Calculated properties

Calculations on NaAgCdSeS [P3m1] (+3% uniaxial strain along [1-100], other dimensions held) with M06 yield a computed band gap of 1.42 eV.
Calculations on manganese aluminum [Pm-3m, No. 221] (ε_biax = +0.5% in the (110) plane) with HSE yield a computed band gap of 0.00 eV.
Calculations on In3Al2P5 [P4/mmm] with GGA-PBEsol yield an energy of formation of 0.04 eV/atom.
With MACE-MPA-0 (machine-learned potential), we obtain for AlIr6Zr [P4/mmm, No. 123] a shear modulus (Hill average) of 129.8 GPa, a Young's modulus (Hill average) of 337.0 GPa, an elastic constant C11 of 394.8 GPa, an elastic constant C12 of 211.9 GPa, an elastic constant C13 of 223.9 GPa and an elastic constant C33 of 399.0 GPa.
Calculations on FePtPd3Ir3 [Pmm2] (spins up-up-down) with r²SCAN (remark: doubtful) yield an energy relative to the parallel start of -8.088 meV per Fe atom.
With GGA-PBEsol, we obtain for FeMn2Pt3 [P3m1, No. 156] (remark: not the ground state) a density of states within about 0.2 eV of the Fermi level of 1.058 states/eV per atom, a spin polarisation near the Fermi level of 11.97 % and a largest spin moment on one atom of 3.524 μB.
Calculations on EuGa6Ni [P4/mmm, No. 123] with GGA-PBEsol (remark: without LO-TO splitting) yield a top optical phonon of 271 cm-1.
With GGA-PBEsol, we obtain for Al2CoFe [P4/mmm, No. 123] a net moment of 0.10 μB/atom.
Calculations on CdMg2O4Sn [Pmm2, No. 25] with r²SCAN yield a median energy of the optical transitions of 4.699 eV.
Calculations on Au2In3Sb2 [Fmm2, No. 42] (under 4 GPa) with GGA-PBEsol yield a lattice constant a of 4.607 Å, a lattice constant b of 4.610 Å, a lattice constant c of 28.48 Å, a density of 10.79 g/cm³, a mean distance to the nearest neighbour of 2.969 Å and a shortest distance from Au to its first shell of neighbours of 2.906 Å.
Calculations on OsPd8 [I4/mmm, No. 139] with GGA-PBEsol yield a lowest optical phonon at the zone centre (negative if imaginary) of 113.9 cm⁻¹.
With GLLB-SC, we obtain for 2H-silver aluminium oxide (+3.6% [11-20]/[1-100] shear strain) a mean electron mass of 0.53 m_e.